Ge6PbTe8 in R-3 was studied in r2SCAN+rVV10, where its DOS near EF (about ±0.4 eV) equals 0.358 states/eV per atom.

HfTiVTa2C5 in Pm (+2.4% biaxial strain in the (001) plane) was studied in TM, where its DOS near EF (about ±0.4 eV) equals 0.331 states/eV per atom.

Within DFT (PBEsol), V4MnMo3 in P4/mmm (P4/mmm order with 50% unlike pairs) is found to have a DOS near EF (about ±0.4 eV) of 0.692 states/eV per atom and a ΔE vs. Im-3m order of -2.646 meV/atom.

Within AM05, Hf3Ta2VN6 in P3m1 (remark: doubtful) is found to have a DOS near EF (about ±0.4 eV) of 0.350 states/eV per atom.

Within DFT (r2SCAN), orthorhombic lead vanadium oxide (PbVO3) in Pnma, #62 (on the lattice of CaVO3) (remark: doubtful) is found to have a DOS near EF (about ±0.4 eV) of 0.355 states/eV per atom.

MgIrAgIn in P42/mmc was studied in DFT (r2SCAN), where its DOS near EF (about ±0.4 eV) equals 0.362 states/eV per atom.

Nb2Ni2GeSi in Pmc21 was studied in DFT (LDA), where its DOS near EF (about ±0.4 eV) equals 0.628 states/eV per atom.

Within hybrid DFT (HSE06), Mn3CoFe6Ni6 in I4mm (+1.5% uniaxial strain along [001]) is found to have a DOS near EF (about ±0.4 eV) of 0.281 states/eV per atom, a degree of spin polarisation around EF of -34.96 % and a largest on-site spin moment of 3.797 Bohr magnetons.

rhombohedral W4TaS9Te in R3m, #160 was studied in rev-vdW-DF2, where its DOS near EF (about ±0.4 eV) equals 0.171 states/eV per atom.

Within DFT (PBEsol), Hf4Co2NiIr in Pmm2 is found to have a DOS near EF (about ±0.4 eV) of 0.744 states/eV per atom.

Within DFT (PBEsol), Co5Ni2Si2Ge2 in P3m1 is found to have a DOS near EF (about ±0.4 eV) of 0.928 states/eV per atom, a degree of spin polarisation around EF of -2.80 % and a largest on-site spin moment of 0.086 Bohr magnetons.

Within WC, MnF3 in Pm-3m (no spin) is found to have a DOS near EF (about ±0.4 eV) of 1.368 states/eV per atom.

Within DFT (LDA), orthorhombic lead cadmium tin telluride (PbCdSn2Te4) in Imma, #74 is found to have a DOS near EF (about ±0.4 eV) of 0.248 states/eV per atom.

Within r2SCAN+rVV10, orthorhombic zirconium titanium palladium silicide (Zr2TiPd2Si3) in Cmc2_1, #36 (on the lattice of Zr2TiCo2Si3) is found to have a DOS near EF (about ±0.4 eV) of 0.415 states/eV per atom.

Within r2SCAN+D3(BJ), monoclinic ZrVTiTaS8 in P2/m, #10 is found to have a DOS near EF (about ±0.4 eV) of 0.249 states/eV per atom, a degree of spin polarisation around EF of 60.32 % and a largest on-site spin moment of 1.673 Bohr magnetons.

Hf2OsAl3 in P63/mmc was studied in r2SCAN+SOC, where its DOS near EF (about ±0.4 eV) equals 0.562 states/eV per atom.